1. low-density non-crystalline InGaZnO₄ (mass density 4.75 g/cm³), Ga atom (bonded to 4 O; 3.49 Å from the defect) at an O vacancy holding one H (charge +1; as H on metal; the missing O was bonded to 2 In, 1 Ga and 1 Zn; nearest metals Ga at 2.0 Å, In at 2.0 Å, In at 2.5 Å, Zn at 2.8 Å and Zn at 3.5 Å): DFT (r2SCAN) (remark: not checked against measurements; a learned potential made the glass; without the cell's charged background, about 0.2 eV higher per unit of positive charge; with the core hole its sign may differ) initial-state contribution to the Ga 1s binding energy shift from the average over Ga atoms in the defect-free film 0.22 eV, initial-state Ga 1s core-level binding energy shift relative to the same atom in the defect-free structure 0.01 eV